When the (100) surface of V4Fe8Ga3Si [Pm-3m] is calculated with r²SCAN, the surface formation energy is 2.42 J m-2.
When the (001) surface of Ca2NbMoO6 [P21/c] is calculated with r²SCAN (remark: may be polar), the surface formation energy is 1.39 J m-2.
We ran r²SCAN on a (01-11) slab of CuZrS2 [P3m1, no. 156] and found that its surface formation energy is 0.38 J m-2.
We ran PBEsol on a (102) slab of MnFe [Pnma, no. 62] (non-spin-polarized) and found that its surface formation energy is 3.56 J m-2.
We ran r²SCAN on a (100) slab of Mn2AlGe [I4/mmm, no. 139] and found that its surface formation energy is 1.18 J m-2.
We ran r²SCAN+rVV10 on a (010) slab of Rb3SbTe4 [Pnma, no. 62] and found that its surface formation energy is 0.23 J m-2.
We ran r²SCAN+rVV10 on the (110) surface of AgMn2AlTe4 [I-4] (remark: may be polar) and found that its surface formation energy is 0.53 J m-2.
We ran r²SCAN+U on a (310) slab of SrCu2Ni2F12 [Pn-3, no. 201] and found that its surface formation energy is 0.85 J m-2.